Calculated properties

K2SiN2 in No. 72 | AFQMC on cohesion (against r2SCAN) | auxiliary-field quantum Monte Carlo correction to the cohesive energy: 0.03 eV per atom
Cs2PbCl6 in No. 225 | AFQMC on cohesion (against r2SCAN+rVV10) | auxiliary-field quantum Monte Carlo correction to the cohesive energy: -0.01 eV per atom
SrSi7P10 in No. 1 | AFQMC on cohesion (against r2SCAN) | auxiliary-field quantum Monte Carlo correction to the cohesive energy: 0.12 eV per atom
CaZrN2 in No. 141 | AFQMC on cohesion (against r2SCAN) | auxiliary-field quantum Monte Carlo correction to the cohesive energy: 0.01 eV per atom
Bi2O2(SO3) in No. 1 | AFQMC on cohesion (against r2SCAN) | auxiliary-field quantum Monte Carlo correction to the cohesive energy: -0.02 eV per atom
Ca3MgO4 in No. 65 | AFQMC on cohesion (against r2SCAN) | auxiliary-field quantum Monte Carlo correction to the cohesive energy: -0.13 eV per atom
MgAs2O6 in No. 162 | AFQMC on cohesion (against r2SCAN) | auxiliary-field quantum Monte Carlo correction to the cohesive energy: 0.05 eV per atom
KBa2IO6 in No. 225 | AFQMC on cohesion (against r2SCAN) | auxiliary-field quantum Monte Carlo correction to the cohesive energy: -0.01 eV per atom
CaCd3O4 in Cmmm | AFQMC on cohesion (against r2SCAN) | auxiliary-field quantum Monte Carlo correction to the cohesive energy: -0.04 eV per atom
AuInSe2 in No. 121 | AFQMC on cohesion (against r2SCAN) | auxiliary-field quantum Monte Carlo correction to the cohesive energy: 0.05 eV per atom
NaCl-type BaSe | AFQMC on cohesion (against r2SCAN+rVV10) | auxiliary-field quantum Monte Carlo correction to the cohesive energy: -0.23 eV per atom
ferroelectric LiNbO3 in No. 161 | AFQMC on cohesion (against r2SCAN) | auxiliary-field quantum Monte Carlo correction to the cohesive energy: 0.08 eV per atom
beta-SiC | AFQMC on cohesion (against r2SCAN) | auxiliary-field quantum Monte Carlo correction to the cohesive energy: 0.03 eV per atom
ordered Mg0.75Zn0.25S in No. 215 | AFQMC on cohesion (against r2SCAN) | auxiliary-field quantum Monte Carlo correction to the cohesive energy: 0.01 eV per atom
TlAl(CO3)2 in No. 148 | AFQMC on cohesion (against r2SCAN) | auxiliary-field quantum Monte Carlo correction to the cohesive energy: -0.04 eV per atom
ZnAlSbTe in No. 160 | AFQMC on cohesion (against r2SCAN+rVV10) | auxiliary-field quantum Monte Carlo correction to the cohesive energy: -0.08 eV per atom
ScAl2CON in No. 160 | AFQMC on cohesion (against r2SCAN) | auxiliary-field quantum Monte Carlo correction to the cohesive energy: -0.04 eV per atom
Sr2MgTeO6 in C2/m | AFQMC on cohesion (against r2SCAN) | auxiliary-field quantum Monte Carlo correction to the cohesive energy: -0.04 eV per atom
HgP in No. 166 | AFQMC on cohesion (against r2SCAN) | auxiliary-field quantum Monte Carlo correction to the cohesive energy: 0.11 eV per atom
Sr2ZnTeO6 in No. 12 | AFQMC on cohesion (against r2SCAN) | auxiliary-field quantum Monte Carlo correction to the cohesive energy: -0.06 eV per atom
Ag2InBSe4 in No. 82 | AFQMC on cohesion (against r2SCAN+rVV10) | auxiliary-field quantum Monte Carlo correction to the cohesive energy: -0.14 eV per atom
chalcopyrite MgSnAs2 in No. 122 | AFQMC on cohesion (against r2SCAN) | auxiliary-field quantum Monte Carlo correction to the cohesive energy: 0.04 eV per atom
CdAs2 in No. 98 | AFQMC on cohesion (against r2SCAN+rVV10) | auxiliary-field quantum Monte Carlo correction to the cohesive energy: -0.21 eV per atom
LiSrRhF6 in No. 149 | AFQMC on cohesion (against r2SCAN) | auxiliary-field quantum Monte Carlo correction to the cohesive energy: -0.05 eV per atom